{"formula": "orthorhombic SrCoGa4(0 0 1) surface", "sg": "Pmma, no. 51", "case": "no spin", "xc": "DFT-PBEsol", "surface energy [J/m2]": 0.85}
{"formula": "defect chalcopyrite HgIn2Te4(1 1 0) surface", "xc": "DFT-r2SCAN", "surface energy [J/m2]": 0.34}
{"formula": "cubic Fe3Ni13(1 0 0) surface", "sg": "Im-3m, no. 229", "xc": "DFT-r2SCAN", "surface energy [J/m2]": 2.58}
{"formula": "rhombohedral ScHf2NbCo8(10-11) surface", "sg": "R3m, no. 160", "case": "no spin", "xc": "DFT-PBEsol", "surface energy [J/m2]": 2.65}
{"formula": "tetragonal AgGa2AsSe2(0 0 1) surface", "sg": "I-4m2, no. 119", "xc": "DFT-r2SCAN", "surface energy [J/m2]": 0.33}
{"formula": "orthorhombic VNi2P3(0 1 0) surface", "sg": "Pnma, no. 62", "case": "no spin", "xc": "DFT-r2SCAN", "surface energy [J/m2]": 0.92}
{"formula": "hexagonal InGaO3(10-10) surface", "sg": "P63/mmc, no. 194", "xc": "DFT-r2SCAN", "surface energy [J/m2]": 1.16}
{"formula": "orthorhombic SbAsS3(1 0 1) surface", "sg": "Pnma, no. 62", "xc": "r2SCAN+rVV10", "surface energy [J/m2]": 0.25}
{"formula": "cubic ordered Cd0.75Zn0.25S(1 0 0) surface", "sg": "P-43m, no. 215", "xc": "DFT-r2SCAN", "surface energy [J/m2]": 0.66}
{"formula": "Ho5Tl2Sb2", "sg": "Cmce", "case": "(100) surface", "xc": "DFT-r2SCAN", "surface energy [J/m2]": 0.75}
{"formula": "trigonal Ti2Mn4Al3(01-12) surface", "sg": "P-3m1, no. 164", "xc": "DFT-r2SCAN", "surface energy [J/m2]": 1.77}
{"formula": "rhombohedral Zr6Ti12O(10-10) surface", "sg": "R-3m, no. 166", "xc": "DFT-r2SCAN", "surface energy [J/m2]": 2.00}
{"formula": "monoclinic Cu2CdGeTe3S(0 0 1) surface", "sg": "Cm, no. 8", "xc": "DFT-r2SCAN", "surface energy [J/m2]": 0.32}
{"formula": "NiTaO4", "sg": "I41md", "case": "(301) surface", "xc": "DFT-r2SCAN", "remark": "may be polar", "surface energy [J/m2]": 1.14}
{"formula": "monoclinic CuV2Te4(1 1 1) surface", "sg": "Pm, no. 6", "xc": "DFT-r2SCAN", "surface energy [J/m2]": 0.38}
{"formula": "tetragonal RbKTe(1 0 3) surface", "sg": "P4/nmm, no. 129", "xc": "r2SCAN+rVV10", "surface energy [J/m2]": 0.29}